DFT results

KAgC2 (P42/mmc, no. 131)
functional: HSE06
lattice constant a: 5.253 Å
c lattice constant: 7.611 Å
ρ: 2.704 g/cc
avg. NN distance rNN: 1.946 Å
mean nearest-neighbour (NN) distance of silver for a coordination number of 2: 2.008 Å

ErNi4Cd (F-43m, no. 216), Pd replacing Ni, 1 of 16 replaced
functional: PBEsol
lattice constant a: 6.947 Å
⟨d⟩ from the doped site to its 6 NNs: 2.524 Å
volume change per atom: 1.853 %

Ru2CoNi2Al3 (R3m, no. 160)
functional: r2SCAN
lattice constant a: 4.122 Å
c lattice constant: 20.21 Å

V4WRu, film, in (110) orientation,, film thickness ~8 Å
functional: PBEsol
lattice constant a: 4.216 Å
cell parameter along the b axis: 9.016 Å
avg. NN distance rNN: 2.510 Å
vertical distance between the top and bottom atoms: 6.355 Å

K2ZnF4 (I4/mmm), S substituting for F (6-fold site), 1 in 20
functional: HSE06
lattice constant a: 4.197 Å
c lattice constant: 13.15 Å
⟨d⟩ from the doped site to its 2 NNs: 2.324 Å
volume change per atom: 5.506 %

KIBr6 (C2/m, no. 12)
functional: PBEsol
lattice constant a: 8.471 Å
cell parameter along the b axis: 11.71 Å
c lattice constant: 6.489 Å

magnesium germanium arsenide (I-42d, no. 122), Cl replacing As, 1 of 16 replaced
functional: r2SCAN
lattice constant a: 5.960 Å
c lattice constant: 11.29 Å
⟨d⟩ from the doped site to its 4 NNs: 2.725 Å
volume change per atom: 1.767 %

MgZn2S3 (I-4m2), As substituting for S (next to 4 Zn), 6.67% As
functional: r2SCAN
lattice constant a: 3.910 Å
c lattice constant: 16.33 Å
⟨d⟩ from the doped site to its 4 NNs: 2.431 Å
volume change per atom: 1.156 %

V7Al (R-3m, no. 166), Ge replacing Al, 1 of 4 replaced
functional: r2SCAN
lattice constant a: 8.494 Å
c lattice constant: 10.35 Å
⟨d⟩ from the doped site to its 14 NNs: 2.795 Å
volume change per atom: -0.259 %

indium vanadate-V
functional: r2SCAN
lattice constant a: 4.745 Å
cell parameter along the b axis: 5.635 Å
c lattice constant: 4.952 Å

scheelite hafnium germanate, P replacing Ge, 1 of 8 replaced
functional: r2SCAN
lattice constant a: 4.858 Å
c lattice constant: 10.51 Å
⟨d⟩ from the doped site to its 4 NNs: 1.563 Å
volume change per atom: 0.096 %

MgHgSe2 (P21/m, no. 11)
functional: r2SCAN
lattice constant a: 4.046 Å
cell parameter along the b axis: 6.862 Å
c lattice constant: 7.128 Å
lattice angle β of the conventional cell: 91.37 degrees

Ba2Nb2O7 (Cmc21, no. 36), Sn replacing Nb (6-fold site), 1 of 8 replaced
functional: HSE06
lattice constant a: 4.025 Å
cell parameter along the b axis: 5.926 Å
c lattice constant: 14.05 Å
⟨d⟩ from the doped site to its 6 NNs: 2.067 Å
volume change per atom: -0.368 %

Ga8Se5S3 (P3m1)
functional: r2SCAN+D3(BJ)
lattice constant a: 3.690 Å
c lattice constant: 31.78 Å

HfSn4S9Se (Cm)
functional: r2SCAN+D3(BJ)
lattice constant a: 22.48 Å
cell parameter along the b axis: 3.666 Å
c lattice constant: 8.772 Å
ρ: 4.849 g/cc
avg. NN distance rNN: 2.564 Å
lattice angle β of the conventional cell: 104.7 degrees

ScRu2Ga2 (P4/mbm, no. 127), Cd replacing Ga, 1 of 12 replaced
functional: r2SCAN
lattice constant a: 7.092 Å
c lattice constant: 3.049 Å
⟨d⟩ from the doped site to its 11 NNs: 2.781 Å
volume change per atom: 1.385 %

Y3GaO (Pm-3m)
functional: r2SCAN
lattice constant a: 4.688 Å

PdNi4In (F-43m, no. 216), Cd replacing In, 1 of 4 replaced
functional: r2SCAN
lattice constant a: 6.711 Å
⟨d⟩ from the doped site to its 16 NNs: 2.816 Å
volume change per atom: -0.141 %

CV2 (P-3m1), S substituting for C, 1 in 9
functional: r2SCAN
lattice constant a: 2.918 Å
c lattice constant: 4.514 Å
⟨d⟩ from the doped site to its 6 NNs: 2.170 Å
volume change per atom: 3.184 %

ThHg3 (P63/mmc, no. 194), Ag replacing Hg, 1 of 18 replaced
functional: r2SCAN
lattice constant a: 6.800 Å
c lattice constant: 4.944 Å
⟨d⟩ from the doped site to its 12 NNs: 3.235 Å
volume change per atom: -0.643 %

6H-silicon carbide (P63mc, no. 186), S replacing C (site 1 of 3), 1 of 24 replaced
functional: r2SCAN
lattice constant a: 3.099 Å
c lattice constant: 15.23 Å
volume change per atom: 2.220 %

RbBe4As2P (C2/m)
functional: PBEsol
lattice constant a: 6.449 Å
cell parameter along the b axis: 3.765 Å
c lattice constant: 11.38 Å
ρ: 3.704 g/cc
avg. NN distance rNN: 2.355 Å
mean nearest-neighbour (NN) distance of phosphorus for a coordination number of 4: 2.330 Å

Mg2RhBiO6 (R3, no. 146), Pt replacing Rh, 1 of 4 replaced
functional: r2SCAN
lattice constant a: 5.284 Å
c lattice constant: 14.11 Å
⟨d⟩ from the doped site to its 6 NNs: 2.021 Å
volume change per atom: 0.984 %

Ca3Pd2In3Ge (P-62m)
functional: r2SCAN
lattice constant a: 7.644 Å
c lattice constant: 4.108 Å
ρ: 5.992 g/cc
avg. NN distance rNN: 2.927 Å
smallest interatomic separation: 2.837 Å